Calculated properties

## tantalum hemicarbide (Ta₂C) (space group P3̄m1), solute Be atoms, rich limits set by the pure elements or spontaneous vacancies, ignoring other compounds
PBEsol on r2SCAN geometries results
remark: the same calculation in r2SCAN missed its lab check
equilibrium activation energy of diffusion by Ta vacancies, from its most stable site (Ta-rich): 9.88 eV
equilibrium activation energy of diffusion by Ta vacancies, from its most stable site (C-rich): 7.80 eV